When Sn3Te2S10 [C2/m, No. 12] is calculated with r2SCAN+rVV10, the heat of formation is -0.27 eV/atom. When corundum-type In2O3 is calculated with r2SCAN+rVV10, the D_calc is 7.29 g cm⁻³ and the energy of cohesion is 4.66 eV/atom. Measurements on it find a density of 7.31 g/cm³ (corundum type, calculated from cell). Measurements on In2O3 (Ia-3) find a cohesive energy of 4.46 eV per atom (heats of formation). When CaCoC [P4_2/mmc, No. 131] is calculated with r²SCAN, the modulus of elasticity in shear is 52 GPa and the E-modulus is 131 GPa. When FeNb5O14 [P-1, No. 2] is calculated with HSE06, the heat of formation is -2.60 eV/atom. When NaCr5C9Se8 [C2/m, No. 12] is calculated with PBEsol, the modulus of elasticity in shear is 31 GPa and the E-modulus is 76 GPa. When XeBr2 [Cmce, No. 64] (ISPIN = 1) is calculated with r2SCAN+rVV10, the V/N is 35.8 A^3/atom. When Mn2Au3Sb3 [P4/mmm, No. 123] is calculated with r2SCAN+rVV10, the D_calc is 10.46 g cm⁻³, the signed distance to the hull of all other phases (positive above) is 121 meV per atom, the energy of cohesion is 3.42 eV/atom and the N(E_F) is 0.33 per eV per atom. When CsCu2F6 [I4_1/amd, No. 141] is calculated with r2SCAN+rVV10, the bulk modulus is 72 GPa. We ran r²SCAN on LaYTiO5 [P2_1/c, No. 14] and found that its heat of formation is -3.65 eV/atom. We ran r²SCAN on Mg3Fe9O15N [R3m, No. 160] and found that its bulk modulus is 180 GPa. We ran r2SCAN+rVV10 on a (0001)-oriented surface of TiGeSb2S6 [P6_322, No. 182] and found that its specific surface energy is 0.17 J/m2. We ran r²SCAN on Ba3Cd2Sc2P2O5 [I4/mmm, No. 139] and found that its magnetic moment per atom is 0.00 μB/atom. When Bi2PtO6 [P2_12_12_1, No. 19] is calculated with r2SCAN+rVV10, the heat of formation is -1.01 eV/atom. We ran the RPA on the volume (on r2SCAN's orbitals) on LiBeTiF7 [Cm] and found that its equilibrium volume V_0 within the random phase approximation (RPA) is 13.17 A^3/atom. We ran r²SCAN on Hf3In2Ga [Pmm2] and found that its theoretical bandgap energy is 0.00 eV. We ran r2SCAN+rVV10 on Te2Se2O3 [P1] and found that its magnetic moment per atom is 0.00 μB/atom. When ZrNO4 [P-1, No. 2] is calculated with r2SCAN+rVV10, the V/N is 12.6 A^3/atom. We ran r²SCAN on Co3RuRh2 [R32] and found that its magnetic moment per atom is 1.39 μB/atom. We ran r²SCAN on CuGaO3 [P2_1/m, No. 11] and found that its theoretical E_g^dir is 0.67 eV. We ran r2SCAN+U+rVV10 on MnCr2O8 [P-3, No. 147] (remark: the magnetic order is undecided) and found that its maximum local magnetic moment is 2.52 μ_B, its magnetic polarization J is 0.25 T and its energy advantage of parallel spin alignment over the best alternative arrangement is 0.0 meV per magnetic atom. When ThFe2B2 [P6222] is calculated with r²SCAN, the maximum local magnetic moment is 0.93 μ_B, the magnetic polarization J is 0.00 T, the absolute value of the spin polarization at E_F is 0.00 % and the energy advantage of parallel spin alignment over the best alternative arrangement is -30 meV per magnetic atom. When CoTiW2S6 [P6_3, No. 173] is calculated with r2SCAN+rVV10, the maximum local magnetic moment is 2.13 μ_B, the magnetic polarization J is 0.00 T, the absolute value of the spin polarization at E_F is 0.00 % and the energy advantage of parallel spin alignment over the best alternative arrangement is -25 meV per magnetic atom. We ran r2SCAN+rVV10 on Cs2SnI4 [Cmce, No. 64] and found that its heat of formation is -1.25 eV/atom. When Ho4Os7Si6 [Im-3m] is calculated with r²SCAN, the bulk modulus is 192 GPa.